First-principles data

Task: estimate the HSE06 hybrid DFT result for an O vacancy with added 2 H near the interface of SiO2 on Si(001) (model 3) (0.4 Å into the a-SiO2 from interface 1) (remark: one site in one model; shallow levels aren't counted).
Answer: equilibrium charge state for any Fermi level position in the Si gap 0.00 e